Crystal & Symmetry & Method & Remark & Energy of mixing from LaN and LaAs in the Fm-3m structure [meV/atom] \\
\hline
La₄As₃N & Pm-3m, No. 221 & DFT (PBEsol) & doubtful: the cell and its end members may not have kept one structure & 246.4 \\